{"compound": "bulk GaP (F-43m) in which 1.56% of the gallium sites are occupied by silicon (impurity density 3.9×10²⁰ cm⁻³)", "system": "periodic array of neutral dopants, at the undoped r2SCAN lattice, no spin-orbit coupling", "method": "TASK on r2SCAN geometries", "remark": "not checked against measurements; the sampled k-points may miss some valleys", "Fermi energy E_F above the conduction-band minimum (CBM) [eV]": 0.136}
{"compound": "wurtzite-phase ZnO(0001) ALD starting surface with 5.6 bridging hydroxyls (OH) per nm²", "system": "reaction O-H* + In(NMe2)3 → O-In(NMe2)2* + HNMe2 (first ligand exchange), 1.08 nm² cell", "method": "r2SCAN+rVV10", "remark": "not checked against measurements; a more strongly bound state lies off this path; the polar slab has an unscreened field", "adsorption energy before reaction, E(adsorbed) − E(separated) [eV]": -3.24}
{"compound": "bixbyite In2O3", "space_group": "Ia-3", "system": "Mo on In's site next to N on O's site, charge +1, spin 1/2, on the In site with 6 O at a mean 2.19 Å, about C1 symmetry, nucleus: In with 6 O at 2.12 to 2.27 Å, 3.37 Å from the atom with the most spin", "method": "r2SCAN on HSE06 geometries", "e²Qq/h of ¹¹⁵In [MHz]": 106, "local spin population from Voronoi analysis [electrons]": 0.010}
{"compound": "IrSi", "space_group": "Pnma", "system": "Ag atom occupying a Si lattice site, rich limits set by the pure elements or spontaneous vacancies, ignoring other compounds", "method": "r²SCAN", "remark": "not checked against measurements", "solution energy of Ag under Ir-rich conditions, relative to bulk Ag [eV]": 2.15, "solution energy of Ag under Si-rich conditions, relative to bulk Ag [eV]": 3.61}
{"compound": "a bilayer of GaSe-type GaInS2 (S-In-Ga-S from the bottom) on HfSe2 sliding from AbC AccA to AbC BaaB stacking", "system": "sites lettered from the bottom, anions in capitals, strained to a common lattice", "method": "optB86b-vdW", "remark": "not checked against measurements", "lattice parameter a [angstrom]": 3.726, "Δ(V_vac,top − V_vac,bottom) [mV]": -64.8, "switchable 2D polarization (half the absolute change in out-of-plane dipole moment per unit area) [pC/m]": 0.287}
{"compound": "diffusion of the pair of substitutional Sb and a vacancy on Si sites along the (211) twin boundary in C11b WSi2", "method": "r²SCAN", "remark": "not checked against measurements", "activation energy for migration along [12̄0] [eV]": 2.24, "activation energy for migration along [215̄] [eV]": 2.24, "lowest activation energy for migration along the boundary minus that in the bulk [eV]": 1.18}
{"compound": "alpha-Al₂O₃", "space_group": "R3̄c", "system": "Tc atom occupying an Al lattice site, net spin 3 μB at charge +1 and 2 μB at charge 0", "method": "r²SCAN", "remark": "this method missed its lab check", "donor level (0/+) above E_v [eV]": 3.40, "donor ionization energy (0/+) [eV]": 3.75}
{"compound": "bilayer of GaSe-type GaInS2 (S-In-Ga-S from the bottom) on ZrS2 in AbC AccA stacking", "system": "sites lettered from the bottom, anions in capitals, strained to a common lattice", "method": "HSE06 on r2SCAN+rVV10 geometries", "remark": "not checked against measurements", "VB maximum position w.r.t. the vacuum above the slab (at 0.21 of the Γ→K segment) [eV]": -6.562, "layer 1 contribution to the VBM (layers counted from the bottom) [%]": 24, "layer 2 contribution to the VBM (layers counted from the bottom) [%]": 76, "M-valley conduction band edge E_c relative to the vacuum level on the upper side [eV]": -4.660, "contribution of layer 1 from the bottom to the conduction band minimum [%]": 99, "contribution of layer 2 from the bottom to the conduction band minimum [%]": 1}
{"compound": "a regular Hf atom (as a self-trapping site) near the interface of HfO2/SiO2 on Si0.75Ge0.25(001) strained to Si", "system": "0.7 Å into the amorphous SiO2 from interface 2, the first interface of SiO2 with HfO2, at a site bonded to 5 O", "method": "HSE06", "remark": "one site in one model", "total spin magnetization in charge state -1 [μB]": 1, "maximum on-site spin moment from Hirshfeld partitioning, on Hf, charge state -1 [μB]": 0.74}
{"compound": "CdTe", "system": "Sn atom occupying a Cd lattice site", "method": "r2SCAN+rVV10", "Q_Bader(Sn), q = +2 [e]": 0.86, "Q_Bader(Sn), q = +1 [e]": 0.76, "Q_Bader(Sn), q = 0 [e]": 0.70}
{"compound": "AlN", "space_group": "F4̄3m", "system": "Zn on Al's site at the intrinsic stacking fault on (111), charge -1", "method": "r2SCAN (VASP)", "Bader charge of Zn at the site nearest the fault plane [e]": 1.1, "closest zinc–nitrogen contact at the position nearest the plane of the fault [angstrom]": 2.004, "Zn off-site displacement (site nearest the fault plane) [angstrom]": 0.03, "Q_Bader(Zn), far from the fault [e]": 1.1, "shortest Zn–N bond length far from the fault [angstrom]": 2.016, "Zn off-site displacement (far from the fault plane) [angstrom]": 0.01}
{"compound": "indium gallium oxide (amorphous, 1 In per 2 Ga)", "system": "O atom (bonded to 2 In and 1 Ga; 2.39 Å from the defect) at interstitial H (charge -1; as H on metal; nearest metals Ga at 1.5 Å, Ga at 1.9 Å, Ga at 2.8 Å, In at 3.0 Å and Ga at 3.1 Å)", "method": "r²SCAN", "remark": "not checked against measurements; a learned potential made the glass; usually not the lowest form at this charge; without the cell's charged background, about 0.2 eV higher per unit of positive charge; with the core hole its sign may differ", "initial-state O 1s binding energy relative to the average for oxygen in the defect-free film [eV]": -0.39, "initial-state O 1s core-level binding energy shift relative to the same atom in the defect-free structure [eV]": -0.05}
{"compound": "single adatom of Ge on a one-layer-thick WSe₂ sheet", "method": "r2SCAN+rVV10", "remark": "this method missed its lab check on barriers", "activation energy for adatom hopping along the easiest direction [eV]": 0.376}
{"compound": "gaseous MoCp(NH2)2", "system": "name: diamido(cyclopentadienyl)molybdenum", "method": "binary-encounter-Bethe (BEB) theory on G0W0 levels//ωB97X-D3(BJ)", "remark": "not checked against measurements; a ground state's spin is unsure", "maximum total electron-impact ionization cross section [Å²]": 25.1, "electron energy at the ionization cross section maximum [eV]": 70}
{"compound": "GaAs (F-43m) with Ca on 6.25% of the Ga sites (1.4×10²¹ cm⁻³)", "system": "periodic array of neutral dopants, at the undoped r2SCAN lattice", "method": "r²SCAN", "⟨Δa/a⟩ expected on full cell relaxation [%]": 1.011, "Δa/a per unit doping concentration [Å^3]": 7.36}
{"compound": "m-HfO₂", "system": "defect pair of the Cu interstitial and a C atom occupying an O lattice site, charge 0, spin 1/2, on the O site with 4 Hf at a mean 2.20 Å, about C1 symmetry, nucleus: Cu with 1 C at 1.87 Å, 2 O at 1.91 to 1.98 Å and 3 Hf at 2.59 to 2.72 Å, part of the defect, 1.87 Å from the atom with the most spin", "method": "DD-PBE0 on HSE06 geometries", "local spin population from Voronoi analysis [electrons]": 0.114}
{"compound": "B adatom on W(100)", "method": "RPBE", "remark": "not checked against measurements", "atomic adsorption energy with respect to the isolated atom (negative means binding) [eV]": -7.296}
{"compound": "gallium zinc oxide (amorphous, 2 Ga per 1 Zn)", "system": "Zn atom (bonded to 4 O; 3.96 Å from the defect) at an O vacancy (charge 0; the missing O was bonded to 3 Ga; nearest metals Ga at 1.4 Å, Ga at 1.9 Å, Ga at 2.7 Å, Zn at 3.2 Å and Ga at 3.5 Å)", "method": "HSE06 on r2SCAN geometries", "remark": "such values missed their lab check; a learned potential made the glass; the sign means little, as η is near 1", "⁶⁷Zn NMR quadrupolar coupling parameter C_Q [MHz]": -17.3}
{"compound": "the reaction Si3H8* → SiH3SiH2SiH2* + H* on Si-terminated NiSi2(111) precovered with 1.7 PF3 per nm²", "system": "1.15 nm² cell", "method": "RPBE//rev-vdW-DF2", "remark": "only an estimate, as no saddle converged; the reactant is unbound in this method, so this means little", "E_a from the adsorbed reactant [eV]": 0.69}
{"compound": "step SiH₃Cl* → SiH₃* + Cl* on O-precovered CsCl-type RuSi(110) (Ru/Si termination, 13.4 O nm⁻²)", "system": "0.97 nm² cell", "method": "harmonic transition-state theory on r2SCAN+rVV10//rev-vdW-DF2", "remark": "the same calculation in rev-vdW-DF2 missed its lab check on clean surfaces' barriers; the layer has a lower arrangement that the search missed; the barrier may be too high, as the path starts above the reactants' lowest state; the surface itself rearranges; counts from the reactant's rearranged layer; the top may be too high, as its layer is in a higher form than the reactant's; may include a further rebuilding of the surface", "log₁₀ of the reaction probability per gas-surface collision at 300 °C, without blocking by the layer": -22.2}
{"compound": "amorphous indium gallium zinc oxide with an atomic ratio of In:Ga:Zn = 4:1:1", "system": "O atom (neighbours In at 2.10 Å (which has 6 O), In at 2.13 Å (6 O), In at 2.18 Å (5 O), In at 2.39 Å (4 O); 3.07 Å from the defect) at an O vacancy (charge 0; the missing O was bonded to 4 In; nearest metals In at 1.9 Å, In at 2.2 Å, In at 2.3 Å, In at 2.7 Å and In at 3.9 Å), 1 eV broadening, energy scale calibrated to ZnO's measured peak", "method": "r2SCAN with half a core hole", "remark": "such values missed their lab check; a learned potential made the glass", "oxygen K-edge photoabsorption onset (defined by σ reaching 0.25 Mb) [eV]": 530.31, "centroid energy of the O K-edge absorption spectrum between 528 and 548 eV [eV]": 538.11, "energy of the absorption maximum in the single-peaked O K-edge spectrum [eV]": 538.7}
{"compound": "slab of hexagonal wurtzite Ga₀.₆₇Sc₀.₃₃N(0001) in contact on both sides with the (0001) surface of short-circuited zirconium electrodes", "system": "8 cation planes thick, ordered alloy with zigzag chains of the rarer cation, hcp Zr strained to fit the film, single domain, planes counted from the interface that the polarization points away from", "method": "r2SCAN+rVV10", "remark": "not checked against measurements; an interface reacted", "layer-resolved out-of-plane cation–anion polar shift (cation layer 2) [angstrom]": 0.59, "layer-resolved out-of-plane cation–anion polar shift (cation layer 3) [angstrom]": 0.58, "layer-resolved out-of-plane cation–anion polar shift (cation layer 4) [angstrom]": 0.59, "layer-resolved out-of-plane cation–anion polar shift (cation layer 5) [angstrom]": 0.60, "layer-resolved out-of-plane cation–anion polar shift (cation layer 6) [angstrom]": 0.62, "layer-resolved out-of-plane cation–anion polar shift (cation layer 7) [angstrom]": 0.65}
{"compound": "β-PbF₂ (111) surface", "system": "reaction Pb* + 2 F* + 2 Sn(acac)2(g) → Pb vacancy + Pb(acac)2(g) + 2 SnF(acac)(g) at a top Pb atom (originally bonded to 7 F), 1.35 nm² cell", "method": "rev-vdW-DF2//r2SCAN+rVV10", "remark": "r2SCAN+rVV10 missed its lab check on which materials etch; may include a rearrangement of the surface; the vacancy's form may be peculiar to r2SCAN+rVV10", "overall reaction energy per removed atom [eV]": 2.61}
{"compound": "Si(100)-(2×1), with one F on each dimer atom", "system": "C atom (in C8H24N4Ta; bonded to 3 H and N; one of 8 alike) of reacted Ta(NMe2)5 (split into C8H24FN4Ta (with F from the slab, with no bond to the surface) and C2H6N (on Si)), coverage 0.85 per nm²", "method": "PBEsol ΔSCF on r2SCAN+rVV10 geometries", "remark": "its lab check passed, but had no case like this; other products may be lower", "binding energy E_b of the carbon 1s level with respect to the vacuum level of the surface without adsorbates (calibrated to one measured line) [eV]": 291.00}